Calculated properties

compound & case & method & remark & result \\
\hline
rock salt Al0.75Sc0.25N with Y on 12.5% of the cation sites & stress-free, one quasi-random Al30Sc12Y6N48 cell & DFT-LDA & not checked against measurements & lattice constant a 4.267 Å \\
a-SiO₂ (4.1 OH/nm²) & C atom (in a molecule with no bond to the surface; bonded to 3 H and O; one of 3 alike) of intact adsorbed Si(nPr)(OMe)3, at a coverage of 0.69/nm² & r2SCAN on r2SCAN+rVV10 geometries & one small patch, and a learned potential made the glass; the surface is metastable, as it has a lower form & Bader charge of C (ground state) 0.47 e; Bader charge of C (with the core hole, counting its charge) -0.60 e; adsorbate's gain of Bader electrons with the core hole (which overstates the charge transfer) 0.06; range of the initial-state C 1s shifts over the like atoms (highest less lowest) 0.23 eV \\
gas-phase dissociative electron attachment e⁻ + S2 → S⁻ + S & parent molecule: disulfur & CCSD(T)//ωB97X-D3(BJ) & not checked against measurements & thermochemical threshold energy at 0 K 2.26 eV \\
HfAl₂O₅ with an amorphous structure & reaction Hf-O + HF → Hf-F + H-O of one molecule with one Hf-O bond, at one 2.23 Å bond picked as typical, with the attacked Hf bonded to 5 O, and the leaving O to 1 Al and 2 Hf at angles of 100° and 140° to the bond, before the molecule comes & r2SCAN+rVV10 & a learned potential made the glass & Bader charge of the attacked Hf 2.63 e; Bader charge of the leaving O -1.48 e \\